Calculated properties

a free-standing (111) film of 6 cation layers cut from polar orthorhombic (Pca21) HfO2, polar axis c, 1×2 cell, with 2 × (OH⁻ added on the positive face and H⁺ added on the negative face), doped with 2 Y for Hf and 1 O vacancy per 90 Å² cell, dopants in the outermost cation layer at the polarization's positive face | PBEsol on r2SCAN+rVV10 geometries (remark: the same calculation in r2SCAN+rVV10 missed its lab check) | segregation energy of Y dopants from mid-film sites (negative if energetically favourable): -1.607 eV per Y
(101̄0)-cut slab of B4 (wurtzite, P63mc) GaN with 6 cationic layers and vacuum on both sides, 2x1 cell, bare film, Y-doped at 1 Ga sites, cell area 33 Å², dopants at the surface cation sites | LDA on r2SCAN+rVV10 geometries (remark: the same calculation in r2SCAN+rVV10 missed its lab check) | segregation energy of Y dopants from mid-film sites (negative if energetically favourable): -1.036 eV per Y